Computed values

1. HfSeHBr, neutral Se vacancy in a sheet, 36-atom cell: WC (remark: doubtful) electron affinity 4.16 eV
2. lanthanum lutetium oxide (LaLuO3) (space group P3m1), (11-20) slab, 7.5 Å film: HSE06@PBE electron affinity 1.14 eV
3. ordered Ba0.5Sr0.5Te(11-20) (space group R-3m), 9.6 Å film: DFT-HSE06 electron affinity 2.22 eV
4. ordered PbS0.8Te0.2(010) (space group Immm), 12.1 Å film: DFT-PBEsol electron affinity 3.47 eV
5. Bi4Sb2SeTe8 (space group Cm), 2D form, 1 layer: r2SCAN+D3(BJ) (remark: doubtful) electron affinity 4.39 eV
6. RhAsTe(010) (space group P21/c), 6.2 Å film: DFT-HSE06 (remark: doubtful: this k-mesh is coarse for a metal) electron affinity 4.39 eV
7. Hf2TiS2Se4 (space group C2/m), 2D form, 1 layer: rVV10 electron affinity 5.47 eV
8. scheelite-type UGeO4(001), 5.5 Å film: PBEsol+SOC electron affinity 4.24 eV
9. potassium copper niobium selenide (K2CuNbSe4) (space group Fddd), (010) slab, 10.0 Å film: BEEF-vdW electron affinity 3.96 eV
10. Mg2SeTe (space group R3m), (11-20) surface, 15.3 Å film: TASK electron affinity 2.13 eV
11. CsHgFCl2(010) (space group P21/m), 11.2 Å film: MS-B86bl electron affinity 3.11 eV
12. cesium chromium fluoride (Cs2CrF6) (space group Fm-3m), (110) slab, 12.6 Å film: N12-SX electron affinity 5.40 eV
13. lutetium titanium oxide (Lu2TiO5) (space group Cmcm), (001) slab, 15.4 Å film: SCAN+rVV10 electron affinity 1.26 eV
14. Cd2HgSSe2 (space group Cmc21), (010) surface, 3.7 Å film: DFT-PBEsol electron affinity 4.06 eV
15. francium lutetium sulfide (FrLuS2), (11-20) surface slab, about 8 Å thick (on the ordered crystal's own axes): DFT-HSE06 electron affinity 1.57 eV
16. strontium thorium bromide (SrThBr6) (space group Pmma), 2D form, 1 layer: r2SCAN+rVV10 electron affinity 4.08 eV
17. Mg2CdSe2Te(100) (space group Cmc21), 19.6 Å film: HLE16 electron affinity 4.10 eV
18. Cd2OS (space group Cmc21), (110) surface, 7.0 Å film: DFT-HSE06 (remark: doubtful: the cells may differ in a second way, such as a distortion that only some of them made, so their differences needn't come from the stated change) electron affinity 4.28 eV
19. cadmium zinc tungsten oxide (Cd2ZnWO6) (space group P21/c), (010) slab, 11.0 Å film: DFT-r2SCAN electron affinity 4.19 eV
20. tripotassium orthovanadate (K3VO4) (space group I-42m), (100) slab, 5.6 Å film: DFT-HSE06 electron affinity 0.73 eV
21. barium hexafluoroplumbate(IV) (BaPbF6) (space group R-3), (11-20) slab, 11.1 Å film: sX-LDA electron affinity 6.10 eV
22. potassium cyanide (KCN) (space group Cc), (010) slab, 6.5 Å film: DFT (LDA) electron affinity 1.06 eV
23. CaZnSbH (space group R-3m), (11-20) surface, 10.8 Å film: HISS+SOC electron affinity 2.99 eV
24. Li2InSbSe4 (space group I-4m2), (100) surface, 8.4 Å film: DFT (LDA) electron affinity 4.67 eV